First-principles data

* Pnma ZrGe(110) on Cmcm InI(111): r2SCAN+rVV10 minimum atom–atom distance between film and substrate 2.86 Å, interfacial dipole -0.159 eV
* cubic ScPt3 (100)/rhombohedral RbDyS2 (11-20) stack, lattice match 2: r2SCAN+rVV10 minimum atom–atom distance between film and substrate 2.38 Å, interfacial dipole 2.22 eV
* fcc copper (111)/cubic lithium selenide (111) stack: r2SCAN+rVV10 minimum atom–atom distance between film and substrate 2.41 Å, interfacial dipole 2.37 eV
* face-centered cubic aluminum (100)/orthorhombic silver(III) oxide (010) stack: r2SCAN+rVV10 minimum atom–atom distance between film and substrate 1.69 Å, interfacial dipole -1.85 eV
* orthorhombic nickel monosilicide (001)/cubic KHgF3 (100) stack: r2SCAN+rVV10 minimum atom–atom distance between film and substrate 1.64 Å, interfacial dipole -0.358 eV
* cubic lanthanum (110)/orthorhombic lanthanum yttrium oxide (100) stack: r2SCAN+rVV10 minimum atom–atom distance between film and substrate 2.29 Å, interfacial dipole 0.947 eV
* B2 thallium chloride (100)/cubic Cu3VS4 (100) stack: r2SCAN+rVV10 minimum atom–atom distance between film and substrate 2.22 Å
* tetragonal zirconium silicon sulfide (001)/orthorhombic thallium(III) fluoride (010) stack: r2SCAN+rVV10 minimum atom–atom distance between film and substrate 2.09 Å, interfacial dipole -2.28 eV
* I4/mmm ZrH2(101) on P63/mmc ScAl3C3(0001), fit 2: r2SCAN+rVV10 minimum atom–atom distance between film and substrate 2.30 Å, interfacial dipole 1.77 eV
* tetragonal NbRu (111)/trigonal silicon nitride (10-10) stack: r2SCAN+rVV10 minimum atom–atom distance between film and substrate 1.97 Å, interfacial dipole -0.837 eV
* Cmcm Zr3AlN(010) on P63/mmc CaIn2P2(0001): r2SCAN+rVV10 minimum atom–atom distance between film and substrate 2.80 Å, interfacial dipole -0.526 eV
* titanium disilicide (010) [Cmcm]/rhombohedral AgScO2 (01-12) stack: r2SCAN+rVV10 minimum atom–atom distance between film and substrate 1.85 Å, interfacial dipole 0.218 eV
* cubic HfW2 (100)/cubic manganese selenide (100) stack: r2SCAN+rVV10 minimum atom–atom distance between film and substrate 2.64 Å, interfacial dipole 0.302 eV
* C2/c Ta6S(10-1) on Fd-3m Si(110): r2SCAN+rVV10 minimum atom–atom distance between film and substrate 2.34 Å, interfacial dipole -0.953 eV
* face-centered cubic aluminum (110)/orthorhombic neodymium(III) sulfide (101) stack, lattice match 3: r2SCAN+rVV10 minimum atom–atom distance between film and substrate 2.34 Å, interfacial dipole 0.634 eV
* hexagonal molybdenum mononitride (11-20)/cubic zinc gallate (111) stack, lattice match 2: r2SCAN+rVV10 minimum atom–atom distance between film and substrate 1.99 Å, interfacial dipole 1.84 eV
* CuAu-I-type platinum manganese (001)/cubic rubidium selenide (111) stack: r2SCAN+rVV10 minimum atom–atom distance between film and substrate 2.70 Å, interfacial dipole 4.25 eV
* orthorhombic Hf3AlN (001)/tetragonal barium titanate (110) stack: r2SCAN+rVV10 minimum atom–atom distance between film and substrate 2.11 Å, interfacial dipole 0.107 eV
* B1 neodymium monosulfide (100)/titanium dioxide (100) [P42/mnm] stack: r2SCAN+rVV10 minimum atom–atom distance between film and substrate 2.30 Å, interfacial dipole -3.16 eV
* inverse perovskite Ti3InN (110)/cubic bismuth orthosilicate (110) stack: r2SCAN+rVV10 minimum atom–atom distance between film and substrate 1.78 Å, interfacial dipole -0.736 eV
* cubic hafnium nitride (100)/wurtz-stannite AgCd2GaS4 (100) stack: r2SCAN+rVV10 minimum atom–atom distance between film and substrate 2.63 Å, interfacial dipole -2.33 eV
* hexagonal magnesium (10-11)/orthorhombic GeAsSe (001) stack, lattice match 2: r2SCAN+rVV10 minimum atom–atom distance between film and substrate 2.53 Å, interfacial dipole -1.00 eV
* hexagonal tantalum disulfide (0001)/trigonal hafnium diselenide (0001) stack: r2SCAN+rVV10 minimum atom–atom distance between film and substrate 3.39 Å, interfacial dipole 0.272 eV
* rhombohedral nickel subsulfide (01-12)/orthorhombic potassium cuprate(III) (010) stack, lattice match 3: r2SCAN+rVV10 minimum atom–atom distance between film and substrate 1.80 Å, interfacial dipole 2.85 eV
* hexagonal tungsten mononitride (0001)/orthorhombic inverse perovskite Sr3SiO (010) stack: r2SCAN+rVV10 minimum atom–atom distance between film and substrate 2.37 Å, interfacial dipole 4.76 eV
* Pbcn W2C(111) on P21/c HfO2(111): r2SCAN+rVV10 minimum atom–atom distance between film and substrate 2.07 Å, interfacial dipole 0.710 eV
* cubic hafnium carbide (100)/rhombohedral RbPrSe2 (10-14) stack: r2SCAN+rVV10 minimum atom–atom distance between film and substrate 2.72 Å, interfacial dipole 0.378 eV
* cubic scandium trialuminide (110)/monoclinic titanium trisulfide (001) stack: r2SCAN+rVV10 minimum atom–atom distance between film and substrate 2.23 Å, interfacial dipole -1.39 eV
* Pm-3n Nb3Te(110) on Pnma SrTa2O6(001): r2SCAN+rVV10 minimum atom–atom distance between film and substrate 2.02 Å, interfacial dipole 0.190 eV
* P63/mmc Mg(10-10) on Pmc21 AlGaN2(010) [wurtzite (10-10)]: r2SCAN+rVV10 minimum atom–atom distance between film and substrate 2.01 Å, interfacial dipole -1.02 eV
* hexagonal titanium diboride (0001)/low-BaSi2O5 (100) stack: r2SCAN+rVV10 minimum atom–atom distance between film and substrate 3.13 Å, interfacial dipole 1.23 eV
* cubic titanium carbide (100)/trigonal CaMg2As2 (0001) stack: r2SCAN+rVV10 minimum atom–atom distance between film and substrate 2.02 Å, interfacial dipole 2.16 eV